DFT results

We ran DFT-LDA on the (001) surface of ZrGa$_2$Al$_3$ (space group C2/c) (15.6 Å thick layer) and found that its average DOS within approximately ±0.2 eV of the Fermi level is 0.298 states/eV per atom. We ran HSE06 hybrid DFT on Zr$_4$NiZn$_3$ (space group P4/mmm) and found that its average DOS within approximately ±0.2 eV of the Fermi level is 0.665 states/eV per atom. We ran r²SCAN+SOC on the (11$\bar{2}$0) surface of Ta$_2$W$_3$Mo$_4$ (space group P$\bar{3}$m1) (4.5 Å thick layer) and found that its average DOS within approximately ±0.2 eV of the Fermi level is 0.801 states/eV per atom. When RhCo$_2$Ni$_2$Al$_5$ (space group P4/mmm) is calculated with PBEsol+SOC, the average DOS within approximately ±0.2 eV of the Fermi level is 0.585 states/eV per atom and the maximum local spin moment is 0.001 μB.